| Crystal | System | Functional | Result |
|---|---|---|---|
| Ga-doped m-ZrO2 (P21/c), 6.25 cat% Ga, with 1.56% compensating O vacancies | epitaxially strained to the (001) plane of the polar phase at -1% biaxial strain, in its own lowest-energy orientation, single Zr30Ga2O63 SQS | r2SCAN+rVV10 | Ga effective coordination number 5.2; mean bond length around Ga 1.988 Å; Zr effective coordination number 6.6; mean bond length around Zr 2.127 Å; O effective coordination number 3.3; mean bond length around O 2.120 Å |
| the second transition state in the aqueous cleavage of the Hf-N bond of Hf(NH2)3-NHHf(NH2)3 (a cluster model of a nitrogen-rich nitride of Hf) by H3PO4 | 3 further explicit waters, etchant at 1 mol/L, a path on which the metal first binds the new group; at this point: H transfer | ωB97M-V/SMD//B3LYP-D4 | Wiberg bond index of the Hf–N bond to the leaving group 0.77; IAO-derived charge of the hafnium center 1.66 e; charge of the departing N atom in the intrinsic atomic orbital basis -1.04 e |